Simulation summary

We ran r²SCAN+rVV10 on MgBe2S3 (R3m) and found that its r2SCAN phonon thermal conductivity in the a direction at 300 K from Boltzmann transport theory is 9.99 W/mK, its b-axis lattice thermal conductivity at 300 K from the Boltzmann transport equation with r2SCAN is 9.99 W/mK, its c-axis lattice thermal conductivity at 300 K from the Boltzmann transport equation with r2SCAN is 4.29 W/mK, its thermal-conductivity-weighted median phonon mean free path at 300 K from r2SCAN BTE calculations is 12.4 nm, its isotopically pure average lattice thermal conductivity at 300 K (r2SCAN, BTE) is 8.23 W/mK and its τ_4ph⁻¹/τ_tot⁻¹ for heat-carrying modes (r2SCAN-BTE, T = 300 K) is 18.9 %.

We ran r²SCAN+rVV10 on SnRb4CsP3 (P2_1/c) and found that its r2SCAN phonon thermal conductivity in the a direction at 300 K from Boltzmann transport theory is 0.49 W/mK, its b-axis lattice thermal conductivity at 300 K from the Boltzmann transport equation with r2SCAN is 0.44 W/mK, its c-axis lattice thermal conductivity at 300 K from the Boltzmann transport equation with r2SCAN is 0.46 W/mK, its thermal-conductivity-weighted median phonon mean free path at 300 K from r2SCAN BTE calculations is 20.4 nm, its isotopically pure average lattice thermal conductivity at 300 K (r2SCAN, BTE) is 0.46 W/mK and its τ_4ph⁻¹/τ_tot⁻¹ for heat-carrying modes (r2SCAN-BTE, T = 300 K) is 9.2 %.

When InAuSiTe4 (P222) is calculated with DFT-r2SCAN, the r2SCAN phonon thermal conductivity in the a direction at 300 K from Boltzmann transport theory is 1.01 W/mK, the b-axis lattice thermal conductivity at 300 K from the Boltzmann transport equation with r2SCAN is 0.90 W/mK, the c-axis lattice thermal conductivity at 300 K from the Boltzmann transport equation with r2SCAN is 0.74 W/mK, the thermal-conductivity-weighted median phonon mean free path at 300 K from r2SCAN BTE calculations is 16.5 nm, the isotopically pure average lattice thermal conductivity at 300 K (r2SCAN, BTE) is 0.90 W/mK and the τ_4ph⁻¹/τ_tot⁻¹ for heat-carrying modes (r2SCAN-BTE, T = 300 K) is 24.4 %.

We ran r²SCAN+rVV10 on GaMgAgSe3 (Cm) and found that its r2SCAN phonon thermal conductivity in the a direction at 300 K from Boltzmann transport theory is 1.18 W/mK, its b-axis lattice thermal conductivity at 300 K from the Boltzmann transport equation with r2SCAN is 2.05 W/mK, its c-axis lattice thermal conductivity at 300 K from the Boltzmann transport equation with r2SCAN is 1.17 W/mK, its thermal-conductivity-weighted median phonon mean free path at 300 K from r2SCAN BTE calculations is 14.4 nm, its isotopically pure average lattice thermal conductivity at 300 K (r2SCAN, BTE) is 1.52 W/mK and its τ_4ph⁻¹/τ_tot⁻¹ for heat-carrying modes (r2SCAN-BTE, T = 300 K) is 31.8 %.

We ran DFT-r2SCAN on MgAl2O4 spinel (Fd-3m) and found that its r2SCAN phonon thermal conductivity in the a direction at 300 K from Boltzmann transport theory is 35.76 W/mK, its b-axis lattice thermal conductivity at 300 K from the Boltzmann transport equation with r2SCAN is 35.76 W/mK, its c-axis lattice thermal conductivity at 300 K from the Boltzmann transport equation with r2SCAN is 35.76 W/mK, its thermal-conductivity-weighted median phonon mean free path at 300 K from r2SCAN BTE calculations is 87.1 nm, its isotopically pure average lattice thermal conductivity at 300 K (r2SCAN, BTE) is 36.21 W/mK and its τ_4ph⁻¹/τ_tot⁻¹ for heat-carrying modes (r2SCAN-BTE, T = 300 K) is 2.7 %. In experiments on it, the thermal conductivity is 15 W/(m K) (ceramic) and the thermal conductivity is 15.1 W/(m K) (spinel, ceramic).

We ran DFT-r2SCAN on M-yttrium tantalate and found that its r2SCAN phonon thermal conductivity in the a direction at 300 K from Boltzmann transport theory is 6.45 W/mK, its b-axis lattice thermal conductivity at 300 K from the Boltzmann transport equation with r2SCAN is 4.37 W/mK, its c-axis lattice thermal conductivity at 300 K from the Boltzmann transport equation with r2SCAN is 6.35 W/mK, its thermal-conductivity-weighted median phonon mean free path at 300 K from r2SCAN BTE calculations is 22.2 nm, its isotopically pure average lattice thermal conductivity at 300 K (r2SCAN, BTE) is 5.64 W/mK and its τ_4ph⁻¹/τ_tot⁻¹ for heat-carrying modes (r2SCAN-BTE, T = 300 K) is 5.1 %.

We ran DFT-r2SCAN on ilmenite-type CuVO3 (R-3) and found that its r2SCAN phonon thermal conductivity in the a direction at 300 K from Boltzmann transport theory is 4.63 W/mK, its b-axis lattice thermal conductivity at 300 K from the Boltzmann transport equation with r2SCAN is 4.63 W/mK, its c-axis lattice thermal conductivity at 300 K from the Boltzmann transport equation with r2SCAN is 2.74 W/mK, its thermal-conductivity-weighted median phonon mean free path at 300 K from r2SCAN BTE calculations is 16.5 nm, its isotopically pure average lattice thermal conductivity at 300 K (r2SCAN, BTE) is 4.01 W/mK and its τ_4ph⁻¹/τ_tot⁻¹ for heat-carrying modes (r2SCAN-BTE, T = 300 K) is 20.7 %.

When Pd3Pt5Se8 (Pmmm) is calculated with DFT-r2SCAN (remark: without scattering by electrons), the r2SCAN phonon thermal conductivity in the a direction at 300 K from Boltzmann transport theory is 22.83 W/mK, the b-axis lattice thermal conductivity at 300 K from the Boltzmann transport equation with r2SCAN is 23.99 W/mK, the c-axis lattice thermal conductivity at 300 K from the Boltzmann transport equation with r2SCAN is 12.08 W/mK, the isotopically pure average lattice thermal conductivity at 300 K (r2SCAN, BTE) is 20.21 W/mK and the κ_L along the highest-κ direction at 300 K (r2SCAN, BTE) is 23.99 W/mK.

We ran r²SCAN+rVV10 on PtSiS (Pbca) and found that its r2SCAN phonon thermal conductivity in the a direction at 300 K from Boltzmann transport theory is 35.63 W/mK, its b-axis lattice thermal conductivity at 300 K from the Boltzmann transport equation with r2SCAN is 39.71 W/mK, its c-axis lattice thermal conductivity at 300 K from the Boltzmann transport equation with r2SCAN is 20.63 W/mK, its thermal-conductivity-weighted median phonon mean free path at 300 K from r2SCAN BTE calculations is 209.8 nm, its isotopically pure average lattice thermal conductivity at 300 K (r2SCAN, BTE) is 32.73 W/mK and its τ_4ph⁻¹/τ_tot⁻¹ for heat-carrying modes (r2SCAN-BTE, T = 300 K) is 3.2 %.

We ran DFT-r2SCAN on Y2SiO7C (P-1) and found that its r2SCAN phonon thermal conductivity in the a direction at 300 K from Boltzmann transport theory is 5.27 W/mK, its b-axis lattice thermal conductivity at 300 K from the Boltzmann transport equation with r2SCAN is 4.61 W/mK, its c-axis lattice thermal conductivity at 300 K from the Boltzmann transport equation with r2SCAN is 4.15 W/mK, its thermal-conductivity-weighted median phonon mean free path at 300 K from r2SCAN BTE calculations is 26.5 nm, its isotopically pure average lattice thermal conductivity at 300 K (r2SCAN, BTE) is 4.76 W/mK and its τ_4ph⁻¹/τ_tot⁻¹ for heat-carrying modes (r2SCAN-BTE, T = 300 K) is 6.1 %.

When NiGa2S4 (nickel gallium sulfide) (P-3m1) is calculated with r²SCAN+rVV10 (remark: without scattering by spins), the r2SCAN phonon thermal conductivity in the a direction at 300 K from Boltzmann transport theory is 25.90 W/mK, the b-axis lattice thermal conductivity at 300 K from the Boltzmann transport equation with r2SCAN is 25.90 W/mK, the c-axis lattice thermal conductivity at 300 K from the Boltzmann transport equation with r2SCAN is 2.83 W/mK, the isotopically pure average lattice thermal conductivity at 300 K (r2SCAN, BTE) is 18.64 W/mK and the vdW-corrected r2SCAN phonon thermal conductivity κ_ph in the direction of best heat conduction at 300 K is 25.9 W/mK.

We ran r²SCAN+rVV10 on BaSn3S4 (Pm) and found that its r2SCAN phonon thermal conductivity in the a direction at 300 K from Boltzmann transport theory is 1.01 W/mK, its b-axis lattice thermal conductivity at 300 K from the Boltzmann transport equation with r2SCAN is 1.57 W/mK, its c-axis lattice thermal conductivity at 300 K from the Boltzmann transport equation with r2SCAN is 0.91 W/mK, its thermal-conductivity-weighted median phonon mean free path at 300 K from r2SCAN BTE calculations is 11.0 nm, its isotopically pure average lattice thermal conductivity at 300 K (r2SCAN, BTE) is 1.17 W/mK and its τ_4ph⁻¹/τ_tot⁻¹ for heat-carrying modes (r2SCAN-BTE, T = 300 K) is 16.8 %.

When pyrochlore lutetium stannate is calculated with DFT-r2SCAN, the r2SCAN phonon thermal conductivity in the a direction at 300 K from Boltzmann transport theory is 2.33 W/mK, the b-axis lattice thermal conductivity at 300 K from the Boltzmann transport equation with r2SCAN is 2.33 W/mK, the c-axis lattice thermal conductivity at 300 K from the Boltzmann transport equation with r2SCAN is 2.33 W/mK, the thermal-conductivity-weighted median phonon mean free path at 300 K from r2SCAN BTE calculations is 20.0 nm, the isotopically pure average lattice thermal conductivity at 300 K (r2SCAN, BTE) is 2.34 W/mK and the τ_4ph⁻¹/τ_tot⁻¹ for heat-carrying modes (r2SCAN-BTE, T = 300 K) is 17.8 %.

We ran DFT-r2SCAN on Al10Si2O19 (Pm) and found that its r2SCAN phonon thermal conductivity in the a direction at 300 K from Boltzmann transport theory is 8.08 W/mK, its b-axis lattice thermal conductivity at 300 K from the Boltzmann transport equation with r2SCAN is 35.48 W/mK, its c-axis lattice thermal conductivity at 300 K from the Boltzmann transport equation with r2SCAN is 7.06 W/mK, its thermal-conductivity-weighted median phonon mean free path at 300 K from r2SCAN BTE calculations is 29.4 nm, its isotopically pure average lattice thermal conductivity at 300 K (r2SCAN, BTE) is 16.91 W/mK and its τ_4ph⁻¹/τ_tot⁻¹ for heat-carrying modes (r2SCAN-BTE, T = 300 K) is 7.4 %.

We ran DFT-r2SCAN on InAu3O6 (R-3) and found that its r2SCAN phonon thermal conductivity in the a direction at 300 K from Boltzmann transport theory is 9.92 W/mK, its b-axis lattice thermal conductivity at 300 K from the Boltzmann transport equation with r2SCAN is 9.92 W/mK, its c-axis lattice thermal conductivity at 300 K from the Boltzmann transport equation with r2SCAN is 28.57 W/mK, its thermal-conductivity-weighted median phonon mean free path at 300 K from r2SCAN BTE calculations is 66.8 nm, its isotopically pure average lattice thermal conductivity at 300 K (r2SCAN, BTE) is 16.15 W/mK and its τ_4ph⁻¹/τ_tot⁻¹ for heat-carrying modes (r2SCAN-BTE, T = 300 K) is 9.0 %.

When Si3C2S2 (P4_2/nmc) is calculated with r²SCAN+D4, the r2SCAN phonon thermal conductivity in the a direction at 300 K from Boltzmann transport theory is 158.67 W/mK, the b-axis lattice thermal conductivity at 300 K from the Boltzmann transport equation with r2SCAN is 158.67 W/mK, the c-axis lattice thermal conductivity at 300 K from the Boltzmann transport equation with r2SCAN is 4.10 W/mK, the τ_4ph⁻¹/τ_tot⁻¹ for heat-carrying modes (r2SCAN-BTE, T = 300 K) is 3.0 %, the thermal-conductivity-weighted median phonon mean free path at 300 K from r2SCAN BTE calculations is 199.9 nm and the isotopically pure average lattice thermal conductivity at 300 K (r2SCAN, BTE) is 116.32 W/mK.